formula	symmetry	functional	density [g/cm³]	energy above competing phases [meV/atom]	cohesive energy [eV/atom]
NiTa2S6	C2/m	r2SCAN	5.63	-7	5.23